Simulation summary

With r2SCAN, we obtain for an In atom (bonded to 5 O at 2.04 to 2.23 Å) in a-In–Ga–Zn–O with cation ratio In:Ga:Zn = 3:1:2 (pristine structure from quench run 7) (remark: such values missed their lab check, which had only other elements; a learned potential made the glass) a ¹¹⁵In quadrupole coupling C_Q (eQV_zz/h) of 249 MHz and an asymmetry parameter η of the electric field gradient tensor of 0.55.